Calculated properties

Formula & Symmetry & System & Functional & Remark & Relaxation energy in charge state +1, from the equilibrium geometry of charge state 0 [eV] & S (q = +1, from the q = 0 geometry) & 1D effective phonon energy ħΩ, charge +1, +1/0 CCD [meV] & Relaxation energy in charge state 0, from the equilibrium geometry of charge state +1 [eV] & S (q = 0, from the q = +1 geometry) & 1D effective phonon energy ħΩ, charge 0, +1/0 CCD [meV] \\
\hline
β-gallium oxide & #12 & Mn replacing Ga (MnGa), at the Ga site with 6 O neighbors (average distance 2.00 Å), spin moment 3 μB in the +1 charge state and 4 μB in the 0 charge state & r2SCAN & such values missed their lab check & 1.15 & 22 & 47 & 1.21 & 25 & 42 \\